DFT results

Crystal & Space group & Functional & ε(0) \\
\hline
SrGa$_2$As$_2$O & Pmn2$_1$ & r²SCANh & 12.5 \\